At the r²SCAN level, FeInO4 (space group I41md) (lattice fixed to that of FeAlO4) shows a magnetic moment of 0.0 Bohr magnetons per atom. At the LDA level, Fe5Ga (space group P4/mmm) shows a magnetic moment of 1.9 Bohr magnetons per atom. At the LDA level, NpRh2Ge2 (space group I4/mmm) shows a magnetic moment of 0.8 Bohr magnetons per atom. According to r²SCAN, Co4Pd (space group R-3m) (spins ferromagnetic) has a magnetic moment of 1.5 Bohr magnetons per atom.